DD-RSH-CAM gives interstitial P in Al4Sb3As (P-43m) (an ordered alloy) (remark: a lower state may be missing; spin-orbit coupling matters here, and is left out; this method missed its lab check) a charge-state transition level (+/-) referenced to the VBM of 0.63 eV and a charge-state transition level (+/-) under the CBM of 0.85 eV.

r2SCAN+rVV10 on rev-vdW-DF2 geometries predicts that an ordered monolayer of the thiol C11H22S (R-SH → RS* + H*, R = undec-10-enyl, H* on a surface anion) on (-111) face of bare monoclinic ZrO<sub>2</sub> (remark: not checked against measurements; a small difference, which magnifies errors; at one density or more, protons moved, so the layer isn't quite the equation's product) has a differential reaction energy per molecule from 2.25 to 4.51 molecules/nm² (negative = favorable) of -1.6 eV.

r2SCAN+rVV10//rev-vdW-DF2 predicts that Ru(acac)3 adsorbed on Al-terminated RuAl(100) precovered with 22.3 Ru per nm² (1.61 nm² cell, acac: acetylacetonate) (remark: the same calculation in rev-vdW-DF2 missed its lab check on clean surfaces; the search may have missed a lower arrangement of the layer; it binds differently on the clean surface) has a change in E<sub>ads</sub> with respect to the pristine surface (positive = less strongly bound) of -4.16 eV.

r2SCAN+rVV10 gives the etch step CF4(g) → CF3 (on 1 O) + F (on 1 W) (CF4 breaking its C-F bond) on m-WO<sub>3</sub>(001), clean surface (1.08 nm² cell) (remark: not checked against measurements; a lower path may exist) an activation energy from the adsorbed state of 2.53 eV, a saddle-point energy relative to the separated reactants of 2.12 eV, an E<sub>a</sub>,rev (from an intermediate) of 2.76 eV and an E<sub>a</sub>,overall (largest rise from any state to a later one) of 2.53 eV.

rev-vdW-DF2 gives the band of the O-C stretch of CH bonded to two C and O (mixed with the C-C stretch of CH3 bonded to C; one mode per cell) at the reacting site after the step O-AlMe(OiPr)* + H2O → O-Al(OH)(OiPr)* + CH4 (earlier: AlMe2(OiPr) monomer binds at O-H and loses Me as CH4) on amorphous InGaZnO4 with 6.9 OH per nm² (1.2 nm² cell) (remark: one small patch, and a learned potential made the glass; the product may have lower forms) a d<sub>avg</sub> of the bonds involved in the stretching mode of 1.469 Å.

r2SCAN ΔSCF on r2SCAN+rVV10 geometries gives a C atom (in C5H8O2; bonded to O and 2 C, and to C of the surface) of reacted acetylacetone (enol) (turned into C6H11O2 (with CH3 from the slab, on Si)) on amorphous SiO<sub>2</sub> (OSiMe3: 2.1 nm⁻², OH: 2.1 nm⁻²) (coverage 0.69 per nm²) (remark: not checked against measurements; one small patch, and a learned potential made the glass; the surface is metastable, as it has a lower form; other products may be lower) a C 1s core-electron binding energy shift (ΔCEBE) relative to C attached to O and 2 C in gas-phase 2,4-pentanedione, with bond lengths to heavy atoms of 1.25, 1.43 and 1.50 Å of -1.39 eV, an initial-state part of the C 1s shift (relative to C bonded to O and 2 C in gaseous Hacac, 1.25, 1.43 and 1.50 Å from its heavy neighbours) of -0.57 eV and a final-state (screening) part of the C 1s shift (relative to C bonded to O and 2 C in gaseous Hacac, 1.25, 1.43 and 1.50 Å from its heavy neighbours) of -0.82 eV.

r2SCAN+rVV10 predicts that a single niobium adatom at a close-packed step of Ag(100) (remark: the adatom is metastable, as it's lower once it enters or rearranges the surface) has a relative energy of the lower-edge step site (terrace = 0) of -0.546 eV.

r2SCAN+rVV10//rev-vdW-DF2 predicts that Ir(100) with adsorbed cyclo-CCCHCHCH (remark: the same calculation in rev-vdW-DF2 missed its lab check) has a formation energy referenced to gas-phase CH<sub>4</sub> and H<sub>2</sub> of 5.17 eV.

r²SCAN gives an O atom (bonded to 3 Ga; to 4 Ga without the defect; 2.06 Å from the defect) at an O vacancy holding one H (charge -1; as H on metal; the missing O was bonded to 3 Ga; nearest metals Ga at 1.9 Å, Ga at 2.0 Å, Ga at 2.2 Å, Ga at 3.0 Å and Ga at 3.2 Å) in a-Ga<sub>2</sub>O<sub>3</sub> (remark: such values missed their lab check; a learned potential made the glass; metals trap two of the electrons) a NQCC C_Q for ¹⁷O of 4.75 MHz and a quadrupole asymmetry parameter η of 0.67.

r²SCAN predicts that Ti diffusion by exchange with a vacancy in PtAl<sub>2</sub> (No. 225) (on Al's site, paired with a vacancy of Al) (remark: not checked against measurements; activation energies built on it missed their lab check) has a barrier to long-range 3D migration of 1.18 eV and a highest transition-state energy among the impurity hops, referenced to the ground-state impurity–vacancy complex of 1.05 eV.

r2SCAN + Landauer transport gives Mn substituting for Ti at the (101) twin boundary in C54 TiSi2 (1.24 solute atoms per nm², with a the shortest axis and c the longest) (remark: this method missed its lab check on pure metals' clean boundaries; what a magnetic solute adds depends strongly on the functional; the functionals differ on the solute's moment; may not be converged) an impurity-induced excess boundary resistance (resistance × area) of 0.549 fΩ m², a RA product of 1.53 fΩ m², a R̄ of 49.6 % and a Landauer conductance per unit cross-sectional area of 0.3241 ×10¹⁵ S/m².

HSE gives the Al–Mg complex (Al<sub>Si</sub>–Mg<sub>Si</sub>) in beta-Si<sub>3</sub>N<sub>4</sub> (No. 176) (charge 0, spin 1/2, about C1 symmetry, nucleus: N with 2 Si at 1.63 to 1.66 Å and 1 Mg at 1.92 Å, 3.07 Å from the atom with the most spin) a PAW-sphere p spin population of the atom of 0.022 electrons.

PBEsol on HSE06 geometries gives the Ga–Sc complex (Ga<sub>Si</sub>–Sc<sub>Si</sub>) in 4H-SiC (No. 186) (4H polytype, charge -1, spin 1/2, on the hexagonal site of Si and the quasi-cubic site of Si, about Cs symmetry, nucleus: Si with 4 C at 1.87 to 1.89 Å, 4.51 Å from the atom with the most spin, mean of 2 alike) (remark: the isotropic part lacks core polarization) a ²⁹Si isotropic hf coupling (A<sub>xx</sub> + A<sub>yy</sub> + A<sub>zz</sub>)/3 of -3.49 MHz and a silicon-29 dipolar hyperfine coupling constant (A∥ − A<sub>iso</sub>)/2 of -1.81 MHz.

harmonic transition-state theory on rev-vdW-DF2 gives the reaction Si2H6* → 2 SiH3* on Si-terminated PtSi(011) (axes b < a < c) precovered with 15.8 Si per nm² (1.58 nm² cell) (remark: this method missed its lab check on clean surfaces' barriers; the search may have missed a lower arrangement of the layer) a log10(k<sub>f</sub>/s⁻¹) at 200 °C of 1.4, a log10(k<sub>f</sub>/s⁻¹) at 300 °C of 3.2, a log10(k<sub>f</sub>/s⁻¹) at 400 °C of 4.5 and a log10 of the reactive sticking probability at 300 °C of -8.3.

GGA-PBEsol predicts that O diffusion along the coherent interface of W(001) with TiN(001) (matched at 1:1 surface cells, rotated by 0°, TiN strained by 5.9% and 5.9%) (remark: the same calculation in r2SCAN missed its lab check; an idealized interface) has an Arrhenius activation energy for diffusion along [010], including any point-defect formation term of 0.41 eV, an Arrhenius activation energy for diffusion along [-100], including any point-defect formation term of 0.41 eV, an activation energy in the easiest direction minus the bulk value of 0.21 eV and a difference between grain-boundary and bulk activation energies plus segregation energy (lowest-barrier direction) of -1.34 eV.

r2SCAN ΔSCF on HSE06 geometries gives an Al atom (bonded to 5 O at 1.71 to 2.10 Å; 3.3 Å from the defect's centre; 0.9 Å into the amorphous Al2O3 from the interface) at an O vacancy with added F (charge +1; 0.1 Å into the amorphous Al2O3 from the interface) in a stack of amorphous HfO2 on amorphous Al2O3 (remark: atoms' shifts narrowly missed their lab check; one small model of the interface; includes a wider rearrangement of the stack; atoms move off their sites; the frozen core made Al's shifts 12% off in test molecules) an Al 2p chemical shift relative to the same atom in the absence of the defect of 0.08 eV.